a Si dangling bond (backed by three O) near the interface of SiO2 on Si(110), 4.3 Å into the amorphous SiO2 from interface 2, total charge 0, reaction: Si-H + H′2 → Si-H′ + HH′ by r2SCAN meta-GGA (remark: one path at one site in one model; the same calculation in HSE06 missed its lab check) → initial-state energy relative to the isolated neutral passivated site and gas-phase H2 0.20 eV, energy of the activated complex (ref. charge-neutral passivated site alone and free H2) 2.62 eV, relative energy of the final state (zero = neutral passivated site alone + H2 gas) 0.11 eV